the reaction Ru(OH)F4* + H* → RuF4* + H2O* on Ru(0001)
functional: optB88-vdW//rev-vdW-DF2
remark: the same calculation in rev-vdW-DF2 missed its lab check; the saddle is only one stage's, and another may be higher; DFT didn't follow the whole path
transition-state energy relative to the separately adsorbed reactants: 1.21 eV

surface step H₂O* + F* → HF* + OH* on the (110) face of tungsten
functional: RPBE//rev-vdW-DF2
remark: a lower minimum lies just before the saddle
transition-state energy relative to the separately adsorbed reactants: 0.54 eV

reaction of adsorbed H₂ with adsorbed O to give adsorbed OH and adsorbed H on Mo(110) pre-covered with 8.0 O atoms per nm², surface cell area 1.12 nm²
functional: RPBE//rev-vdW-DF2
remark: the layer rearranges into a higher form than its reference, and a lower one may exist
transition-state energy relative to the separately adsorbed reactants: 0.98 eV
reverse reaction barrier with respect to separately adsorbed products: 1.02 eV

surface step RhCl₃* + Zn* → RhCl₂* + ZnCl* on the (111) face of rhodium
functional: RPBE//rev-vdW-DF2
transition-state energy relative to the separately adsorbed reactants: 0.11 eV

reaction TiCp2* + H* → Ti(Cp)* + CpH* on Si-terminated C54-TiSi2(111)
functional: optB88-vdW//rev-vdW-DF2
remark: the same calculation in rev-vdW-DF2 missed its lab check; the saddle is only one stage's, and another may be higher; DFT didn't follow the whole path
transition-state energy relative to the separately adsorbed reactants: 1.43 eV

reaction Mo(N(CH3)2)2(NH)* + H* → Mo(N(CH3)2)(NH)* + HN(CH3)2* on Mo/N-terminated β-Mo2N(001)
functional: rev-vdW-DF2
remark: this method missed its lab check; the saddle is only one stage's, and another may be higher; DFT didn't follow the whole path
transition-state energy relative to the separately adsorbed reactants: 1.70 eV

surface step NH₂* + O* → NH* + OH* on the (211) face of iridium
functional: r2SCAN+rVV10//rev-vdW-DF2
remark: the same calculation in rev-vdW-DF2 missed its lab check; the barrier may be too low, as DFT didn't follow the whole path; a much lower path may exist
transition-state energy relative to the separately adsorbed reactants: 1.85 eV

reaction Mo(N(CH3)2)2* + H* → Mo(N(CH3)2)* + HN(CH3)2* on Si-terminated Mo3Si(110)
functional: r2SCAN+rVV10//rev-vdW-DF2
remark: the same calculation in rev-vdW-DF2 missed its lab check; the saddle is only one stage's, and another may be higher; DFT didn't follow the whole path
transition-state energy relative to the separately adsorbed reactants: 1.21 eV